First-principles data

Crystal, Symmetry, Functional, Vacuum level offset ΔE_vac between the two sides of an isolated layer [eV]
beta′-As2Te3, -, r2SCAN+D4, 0.00
TaMoTe3I, Pmna, r2SCAN+rVV10, 0.00